Simulation summary

Crystal; Symmetry; Functional; B0 [GPa]
hexagonal C1 Hf1 Ru1; #189; GGA-PBEsol; 278
HfZrCSe; P-6m2; PET-OMAD-S (machine-learned potential); 156
double perovskite Ba2MgTeO6; -; r²SCAN; 128
orthorhombic Pb3 Sr1 Te4; #65; PET-OMat-S (machine-learned potential); 36
rhombohedral Ga1 Ge1 Si2; #160; PET-OMat-S (machine-learned potential); 63
CdHg4S2Se3; R3m; PET-OMAD-S (machine-learned potential); 53
La2PdZn; Amm2; GGA-PBEsol; 53
tetragonal Hf1 Sb1 Ti2; #123; MACE-MPA-0 (machine-learned potential); 121
monoclinic N2 O3 Sc4; #12; PET-OMat-S+D3(BJ) (machine-learned potential); 149
tetragonal ordered Cs0.5Rb0.5GaO2; #82; GGA-PBEsol; 69
La4GaPS2; P2/m; GGA-PBEsol; 73
SrCaZnN2; I4mm; GGA-PBEsol; 79